Q: What does r2SCAN+rVV10 give for the ligand transfer F* + BCl3 → Cl* + BFCl2, which hands Cl to a top Sn atom (originally bonded to 5 O and 1 F) on fluorinated (110) surface of rutile SnO2 bearing 9.3 F atoms per nm² (surface area of 1.29 nm² per cell) (remark: its electronic state is in doubt; sensitive to the slab's thickness)?
A: The interatomic Cl-Sn distance in the activated complex (bond made by the reaction) is 3.07 Å, the interatomic B-F distance in the activated complex (bond made by the reaction) is 1.52 Å, the interatomic B-Cl distance in the activated complex (bond cleaved by the reaction) is 1.88 Å, the interatomic F-Sn distance in the activated complex (bond cleaved by the reaction) is 2.13 Å and the lower bound on the imaginary-mode wavenumber of the transition state is 85 cm-1.

Q: What does PBEsol ΔSCF on r2SCAN+rVV10 geometries give for a Hf atom (in C2H7HfO3Zn; bonded to 3 O, and to 2 O of the surface) of the adsorbed product of the step Hf-O-H* + ZnEt2 → Hf-O-ZnEt* + C2H6 (earlier: HfCl4 binds at O-H and loses Cl as HCl, then H2O replaces the grafted group's Cl with OH, releasing HCl (three times)) on α-cristobalite SiO2 (101) with silanol number α_OH = 4.9 nm⁻² (single silanols) (adsorbed at a surface density of 0.61 × 10¹⁴ per cm²) (remark: not checked against measurements; the product may have lower forms; less sure for a transition metal in a compound)?
A: The XPS chemical shift of Hf 4f7/2 vs. Hf bonded to 4 Cl in HfCl4(g) is -1.64 eV.

Q: What does DFT-r2SCAN give for C on N's site in wurtzite AlN (P63mc) (in its lowest form at each charge) (remark: not checked against measurements)?
A: The defect relaxation volume for q = 0 is 3.8 Å^3, the biaxial strain coefficient of the formation energy, (001) plane, tensile strain positive, charge state q = 0 is -131 meV/%, the lowest slope of formation energy vs. tensile strain among defect orientations, uniaxial stress along [100], charge 0 is -53 meV/% and the strain sensitivity of the defect formation energy under [100] uniaxial tensile stress, signed maximum over orientations (q = 0) is -44 meV/%.

Q: What does ωB97M-V//ωB97X-D3(BJ) give for gaseous WF2 (name: tungsten difluoride) (remark: a ground state's spin is unsure)?
A: The quintet–triplet electronic energy gap (E_Q − E_T) is 0.50 eV.